Computed values

Within RPBE, diffusion of the interstitial Cu along the Σ13 (510)[001] symmetric tilt grain boundary in rock-salt TiN (remark: not checked against measurements) is found to have an energy of the defect at the boundary minus that of the same defect in bulk TiN of -6.86 eV.